First-principles data

crystal, symmetry, theory, formation energy [eV atom⁻¹], measured
NbS2, P63/mmc, PBE+D3(BJ), -1.17, NbS2 (phase not stated): formation enthalpy = -356 kJ/mol (298.15 K)